DFT results

We ran GFN1-xTB (tight binding) on Si in C2/m, No. 12 (+3.6% biaxial strain parallel to (010)) and found that its wavenumber of the lowest-lying optical phonon at the Brillouin zone centre (negative if imaginary) is 98.31 1/cm. We ran PET-OMat-S (machine-learned potential) on Cd<sub>2</sub>MgTe<sub>6</sub>Zn<sub>3</sub> in Pmm2, No. 25 and found that its wavenumber of the lowest-lying optical phonon at the Brillouin zone centre (negative if imaginary) is 28.74 1/cm. When Al<sub>2</sub>CS in P-4m2, No. 115 is calculated with PET-OMat-S (machine-learned potential), the wavenumber of the lowest-lying optical phonon at the Brillouin zone centre (negative if imaginary) is 218.9 1/cm. When MgCuZn2O4 in I-42m is calculated with MACE-MPA-0 (machine-learned potential), the wavenumber of the lowest-lying optical phonon at the Brillouin zone centre (negative if imaginary) is 105.9 1/cm. When ZrHfSnTe6 in P3m1 is calculated with BEEF-vdW, the wavenumber of the lowest-lying optical phonon at the Brillouin zone centre (negative if imaginary) is 10.30 1/cm. When Ge<sub>2</sub>Mg<sub>4</sub>PdPt in P-6m2, No. 187 is calculated with PET-OMat-S (machine-learned potential), the wavenumber of the lowest-lying optical phonon at the Brillouin zone centre (negative if imaginary) is 65.75 1/cm. When CoGeMo in Pnma, No. 62 is calculated with PET-OMat-S (machine-learned potential), the wavenumber of the lowest-lying optical phonon at the Brillouin zone centre (negative if imaginary) is 111.5 1/cm. We ran PET-OMAD-S (machine-learned potential) on fluorite-type AuGa<sub>2</sub> and found that its wavenumber of the lowest-lying optical phonon at the Brillouin zone centre (negative if imaginary) is 140.5 1/cm.